alpha-germanium, substitutional Ni atom, uncharged / PBEsol (remark: rough, as its electronic state depends on the k-points) / nickel–germanium distance for the 4 closest germanium neighbors: 2.27 Å